DFT results

PBEsol+DMFT gives CoNi2RuCu3 (Imm2) a largest long-lived d-shell local moment in the paramagnetic state of 1.247 μ_B, a largest unscreened (instantaneous) d-shell local moment of 1.710 μ_B and a QP mass enhancement of 2.559.

PBEsol+DMFT predicts that Y2FeGa6 (Fm-3m) has a largest long-lived d-shell local moment in the paramagnetic state of 1.012 μ_B and a largest unscreened (instantaneous) d-shell local moment of 1.883 μ_B.

PBEsol+DMFT predicts that TiNi7 (Fm-3m) has a largest long-lived d-shell local moment in the paramagnetic state of 0.263 μ_B and a largest unscreened (instantaneous) d-shell local moment of 1.612 μ_B.

PBEsol+DMFT predicts that L21 MnCo2Al has a largest long-lived d-shell local moment in the paramagnetic state of 3.235 μ_B and a largest unscreened (instantaneous) d-shell local moment of 3.459 μ_B.

PBEsol+DMFT gives Pt3NiAl4 (P4/mmm) a largest long-lived d-shell local moment in the paramagnetic state of 0.045 μ_B, a largest unscreened (instantaneous) d-shell local moment of 0.930 μ_B and a QP mass enhancement of 1.049.

PBEsol+DMFT gives a TaCrAlC(11-20) slab (P-6m2) (4.5 Å thick film) a largest long-lived d-shell local moment in the paramagnetic state of 0.507 μ_B, a largest unscreened (instantaneous) d-shell local moment of 1.973 μ_B and a QP mass enhancement of 1.237.

PBEsol+DMFT gives a neutral Ti vacancy (V_Ti) (site 2 of 3) in LiTi3O6 (R3) (supercell size: 40 atoms) a largest long-lived d-shell local moment in the paramagnetic state of 0.052 μ_B and a largest unscreened (instantaneous) d-shell local moment of 1.174 μ_B.

PBEsol+DMFT predicts that CsCrVCl6 (P312) has a largest long-lived d-shell local moment in the paramagnetic state of 3.006 μ_B and a largest unscreened (instantaneous) d-shell local moment of 3.125 μ_B.

PBEsol+DMFT gives ordered Hf0.5Ti0.5TaSe4 (P-1) a largest long-lived d-shell local moment in the paramagnetic state of 0.177 μ_B, a largest unscreened (instantaneous) d-shell local moment of 1.517 μ_B and a QP mass enhancement of 1.068.

PBEsol+DMFT gives ZrTa2MoC3 (Cm) a largest long-lived d-shell local moment in the paramagnetic state of 0.014 μ_B, a largest unscreened (instantaneous) d-shell local moment of 1.724 μ_B and a QP mass enhancement of 1.020.

PBEsol+DMFT predicts that YCo2Zn10 (C2/m) has a largest long-lived d-shell local moment in the paramagnetic state of 0.594 μ_B and a largest unscreened (instantaneous) d-shell local moment of 1.437 μ_B.

PBEsol+DMFT predicts that a (100) film of MgNi2Si2 (about 11 Å thick (on the ordered crystal's own axes), with Sc for the outermost Mg) has a largest long-lived d-shell local moment in the paramagnetic state of 0.041 μ_B, a largest unscreened (instantaneous) d-shell local moment of 0.962 μ_B and a QP mass enhancement of 1.101.

PBEsol+DMFT gives Mg-site Cu (Cu_Mg) in Mg2GaPN4 (Pmn21) (with 12.5% copper) a largest long-lived d-shell local moment in the paramagnetic state of 0.930 μ_B and a largest unscreened (instantaneous) d-shell local moment of 0.980 μ_B.

PBEsol+DMFT predicts that Ti4Ir2Co (R-3m) has a largest long-lived d-shell local moment in the paramagnetic state of 0.485 μ_B, a largest unscreened (instantaneous) d-shell local moment of 1.610 μ_B and a QP mass enhancement of 1.413.

PBEsol+DMFT predicts that TiTa2NbCo8 (Pmm2) has a largest long-lived d-shell local moment in the paramagnetic state of 0.296 μ_B and a largest unscreened (instantaneous) d-shell local moment of 1.763 μ_B.

PBEsol+DMFT gives Al-site Ge (Ge_Al) in WCrFeAl (F-43m) (substituted fraction x = 1/8) a largest long-lived d-shell local moment in the paramagnetic state of 0.623 μ_B and a largest unscreened (instantaneous) d-shell local moment of 1.950 μ_B.